Computed values

| compound | case | theory | remark | hop distance over the barrier [Å] | Δr_max of the glass atoms (initial to final state of the jump) [Å] | saddle-point energy of that single hop relative to its higher-energy endpoint (lower-precision settings) [eV] | energy barrier for that single jump from its lower-energy side at coarser settings [eV] |
|---|---|---|---|---|---|---|---|
| densified amorphous SiO2 | one Ne atom, at one cell's bottleneck, in a ring of 7 Si and 7 O atoms, centred 2.06 Å from the nearest atom of the undisturbed glass, closest contact Ne to O 2.30 Å | r²SCAN+rVV10 | the glass is a bond-switching model | 4.9 | 0.3 | 0.36 | 0.97 |